DFT results

Q: What does DFT-PBEsol give for C diffusion along the coincidence interface of Mo(110) with Ta-terminated WC-type TaN(0001) (matched at 15:14 surface cells, rotated by 0.4°, TaN strained by 1.4% and -0.7%) (remark: the same calculation in r2SCAN missed its lab check; an idealized interface)?
A: The energy of C in the substitutional position above its ground-state configuration there is 3.06 eV and the ΔE(C_i) relative to the most stable C state there is 0.00 eV.